Simulation summary

According to DFT-r2SCAN, Sc4MnPd2Zn (R-3m) has an elastic modulus C33 of 175.3 GPa, an elastic modulus C44 of 43.80 GPa, a polycrystalline Poisson's ratio ν (Hill average) of 0.318, a longitudinal sound speed in the polycrystalline material of 5.221 km s⁻¹, a shear sound speed (polycrystalline) of 2.698 km s⁻¹ and a θD from elastic constants of 347.2 K.
At the DFT-PBEsol level, BaAuP (I-4m2) shows an elastic modulus C33 of 134.6 GPa, an elastic modulus C44 of 26.55 GPa, a polycrystalline Poisson's ratio ν (Hill average) of 0.298, a longitudinal sound speed in the polycrystalline material of 3.647 km s⁻¹, a shear sound speed (polycrystalline) of 1.955 km s⁻¹ and a θD from elastic constants of 223.0 K.